{"compound": "bare Ru(0001) surface relative to amorphous SiO₂ with 4.1 OH nm⁻²", "system": "initial uptake of tricarbonyl(trimethylenemethane)ruthenium after the inhibitor 1,2,4-triazole (100 Pa; a full layer wherever it stays), precursor at 10 Pa", "method": "transition-state theory on rev-vdW-DF2//r²SCAN+rVV10 (no better than guessing on published processes)", "remark": "this method missed its lab check on sticking probabilities; first steps on ideal surfaces, not a film's selectivity; one patch of a glass that a learned potential made; the limits are for a further step that takes 1 s or no time; the reference surface relaxed to a lower form; the slab has a lower form; this approach missed its lab check on selectivity; uptake on Ru(0001) may be too high", "lower bound on the uptake rate on Ru(0001) relative to that on SiO₂ at 250 °C, as log10": -2.0, "lower bound on the uptake rate on Ru(0001) relative to that on SiO₂ at 350 °C, as log10": -2.9, "upper bound on log10 of the uptake-rate ratio, Ru(0001) to SiO₂, at 250 °C": 0.3, "upper bound on log10 of the uptake-rate ratio, Ru(0001) to SiO₂, at 350 °C": 2.6}